1. alpha-LiAlO2(10-14) slab: r2SCAN+rVV10 surface energy 1.30 J/m2
2. ordered SrSe0.75S0.25(01-18) slab (No. 166): r2SCAN+rVV10 surface energy 0.52 J/m2
3. Cu2VO3(AsO4) (No. 8), (0 0 1) slab: r2SCAN+U+rVV10 (remark: perhaps lowered by a distortion) surface energy 1.44 J/m2
4. MgGa2Te4(1 0 1) slab (No. 82): r2SCAN+rVV10 (remark: may be polar) surface energy 0.50 J/m2
5. Ta2CN (P4/mmm), (001) surface: DFT (r2SCAN) surface energy 1.48 J/m2
6. Ag16CuZn7Sn8Te8S24 (Cm), (010) surface: r2SCAN+rVV10 surface energy 0.56 J/m2
7. C40 TaGe2(0001) slab: DFT (r2SCAN) surface energy 1.85 J/m2
8. LiDySe2 (R-3m), (0001) surface: r2SCAN+rVV10 (remark: may be polar) surface energy 1.16 J/m2
9. GdPt2Sn (P63/mmc), (21-30) surface: DFT (r2SCAN) surface energy 1.34 J/m2
10. Nd5Si3C(20-21) slab (No. 193): DFT (r2SCAN) (remark: perhaps lowered by a distortion) surface energy 0.87 J/m2
11. ZrNbO4(1 1 0) slab (No. 12): DFT (r2SCAN) surface energy 0.94 J/m2
12. TmAgTe2 (P3m1), (11-20) surface: r2SCAN+rVV10 surface energy 0.57 J/m2
13. PbGa2I6(0001) slab (No. 146): r2SCAN+rVV10 surface energy 0.10 J/m2
14. Mg2ScSbO6(10-17) slab (No. 146): DFT (r2SCAN) (remark: may be polar) surface energy 1.80 J/m2
15. CaLaIr4Ga4(0 0 1) slab (No. 123): DFT (r2SCAN) surface energy 0.97 J/m2
16. Zn2GaAsN4 (Pmn21), (230) surface: DFT (r2SCAN) surface energy 1.42 J/m2
17. HfCuSi2 (P4/nmm), (112) surface: r2SCAN+rVV10 surface energy 2.08 J/m2
18. ordered Hf0.25Ti0.75O2(-1 1 2) slab (No. 2): r2SCAN+rVV10 surface energy 1.27 J/m2
19. Zr5CuIn3 (P-62m), (10-10) surface: DFT (r2SCAN) surface energy 1.49 J/m2
20. Sc2AlH2(1 0 1) slab (No. 139): DFT (r2SCAN) surface energy 1.41 J/m2
21. Pb2WO5(2 0 -1) slab (No. 12): DFT (r2SCAN) surface energy 0.38 J/m2
22. HfSnS3(1 0 1) slab (No. 62): r2SCAN+rVV10 surface energy 0.29 J/m2
23. koutekite (Cu5As2), (1 4 1) slab: DFT (r2SCAN) (remark: perhaps lowered by a distortion) surface energy 0.65 J/m2
24. Zr5Sn3O (P63/mcm), (0001) surface: DFT (r2SCAN) surface energy 1.40 J/m2